Simulation summary

reduced-density amorphous InGaZnO4 (ρ = 5.24 g cm⁻³), O atom (bonded to 4 In at 2.06 to 2.64 Å), pristine structure from quench run 3
functional: r²SCAN with semicore states
remark: such values missed their lab check; a learned potential made the glass
¹⁷O quadrupole coupling C_Q (eQV_zz/h): 2.59 MHz